PBEsol ΔSCF on r2SCAN geometries run on diamond-cubic Ge (Fd-3m), In on Ge's site next to Sb on Ge's site, at the measured lattice, charge 0, atom: Ge with 3 Ge at 2.42 to 2.43 Å and 1 In at 2.54 Å, 2.5 Å from the defect (remark: such values missed their lab check; one k-point can split like atoms by about 0.3 eV) finished: Ge 2p binding energy shift with respect to the pristine bulk = -0.33 eV